{"compound": "CdS", "space_group": "F-43m", "system": "cleavage on the (110) plane, cut between atomic planes 2.08 Å apart, with Cd and S outermost on both sides", "method": "r2SCAN", "areal density of broken bonds [per nm²]": 8.2, "constrained (uniaxial-strain) modulus M normal to the plane [GPa]": 89}